First-principles data

[GGA-PBEsol] Y3Sc2GaN6 (space group P3m1, #156), -0.8% biaxial strain in the (11-20) plane: lattice parameter a = 3.278 Å, cell parameter along the c axis = 15.75 Å, density = 5.744 g/cm3, average nearest-neighbor distance = 2.280 Å, minimum first-shell distance around N = 2.180 Å, longest N–X distance (X = first-shell neighbor) = 2.386 Å